Task: estimate the r2SCAN-D4/SMD//B3LYP-D4 result for the wet-etch step in which aqueous HF₂⁻ breaks the Hf-O bond of the HfO₂ cluster model Hf(OH)₃-OHf(OH)₃ (3 additional explicit waters, etchant concentration 1 mol/L, via initial coordination of the entering group to the metal) (remark: this method missed its lab check; the change with temperature is unreliable; the metal has fewer neighbors than in many solids, so may react far more easily than its film; the metal may hold too few waters; ωB97M-V's barriers on metals are below measured ones; forms with a further bridge, which can be much lower, were left out).
Answer: log10 k (Eyring, per bond, k in s⁻¹, 80 °C, 1 M etchant) 6.3